Simulation summary

tetragonal AlZn2Mn3 (P4/mmm) by AM05 -> density of states within about 0.2 eV of the Fermi level 0.751 states/eV per atom, spin polarisation near the Fermi level -49.96 %, largest spin moment on one atom 3.076 μB
SnCu, (10-10) film, about 7 Å thick, with Bi for the outermost Sn by AM05 (remark: doubtful) -> density of states within about 0.2 eV of the Fermi level 0.282 states/eV per atom
orthorhombic Mo3W2Ta(010) surface (Cmm2), 4.5 Å film by PBEsol -> density of states within about 0.2 eV of the Fermi level 1.130 states/eV per atom
rhombohedral tetraindium tritelluride (In4Te3) (R-3m), (10-11) surface, 7.4 Å film by LDA (remark: doubtful) -> density of states within about 0.2 eV of the Fermi level 0.284 states/eV per atom